TiSi2 [Fddd], C54 structure, axes b < a < c, in shear on (001) along [010], other stresses relaxed; DFT (r2SCAN); bond length d of the most stretched Si–Si pair at a shear strain of 17.5%: 2.683 Å; bond length d of the most stretched Si–Si pair at a shear strain of 21%: 2.728 Å
Si [Fd-3m], ordered alloy with Ge on 1 of 8 Si sites, neutral Si7Ge cell of symmetry P-43m, in tension along [111], other stresses relaxed; DFT (r2SCAN); length of the most stretched Si–Si bond at 0% tensile strain: 2.359 Å; length of the most stretched Si–Si bond at 1% tensile strain: 2.374 Å; length of the most stretched Si–Si bond at 2.5% tensile strain: 2.397 Å; length of the most stretched Si–Si bond at 5% tensile strain: 2.441 Å; length of the most stretched Si–Si bond at 7.5% tensile strain: 2.490 Å; length of the most stretched Si–Si bond at 10% tensile strain: 2.545 Å
CoSi2 [Fm-3m], fluorite-type structure, under a constant hydrostatic pressure of 4 GPa, in tension along [111], other stresses relaxed, stress and strain counted from the hydrostatic state; DFT (r2SCAN); length of the most stretched Si–Si bond at 0% tensile strain: 2.639 Å; length of the most stretched Si–Si bond at 1% tensile strain: 2.657 Å; length of the most stretched Si–Si bond at 2.5% tensile strain: 2.685 Å; length of the most stretched Si–Si bond at 5% tensile strain: 2.735 Å; length of the most stretched Si–Si bond at 7.5% tensile strain: 2.795 Å; length of the most stretched Si–Si bond at 8.8% tensile strain: 2.826 Å
tetragonal MoSi2 [I4/mmm], C11b-type, stress-relaxed [100] tensile test, constant hydrostatic P = 4 GPa, stress and strain referenced to the unstretched crystal at P; DFT (r2SCAN); length of the most stretched Si–Si bond at 0% tensile strain: 2.610 Å; length of the most stretched Si–Si bond at 1% tensile strain: 2.617 Å; length of the most stretched Si–Si bond at 2.5% tensile strain: 2.628 Å; length of the most stretched Si–Si bond at 5% tensile strain: 2.647 Å; length of the most stretched Si–Si bond at 7.5% tensile strain: 2.667 Å; length of the most stretched Si–Si bond at 10% tensile strain: 2.688 Å